Computed values

* rutile GeO2 in P42/mnm, Pd on Ge's site: DFT (r2SCAN) (remark: the spin is unsure) unpaired electrons (charge 0) 0.0, unpaired electrons (charge -1) 1, local moment on the Pd atom (charge -1, in its PAW sphere) 0.64 μB
* luzonite Ga3AlAs4, platinum on the gallium site, atomically ordered alloy: DFT (r2SCAN) (remark: the spin is unsure) unpaired electrons (charge +2) 1, unpaired electrons (charge -2) 1, local moment on the Pt atom (charge +2, in its PAW sphere) 0.23 μB
* zinc-blende CdTe in F-43m, Si on Cd's site: r2SCAN+rVV10 unpaired electrons (charge +2) 0.0, unpaired electrons (charge +1) 1, unpaired electrons (charge 0) 0.0, local moment on the Si atom (charge +1, in its PAW sphere) 0.16 μB
* InAl3P4 in P-43m, Au on Al's site, an ordered alloy: DFT (r2SCAN) (remark: the spin is unsure) unpaired electrons (charge +2) 0.0, unpaired electrons (charge +1) 1, unpaired electrons (charge -1) 1, unpaired electrons (charge -2) 0.0, local moment on the Au atom (charge +1, in its PAW sphere) 0.13 μB, local moment on the Au atom (charge -1, in its PAW sphere) 0.19 μB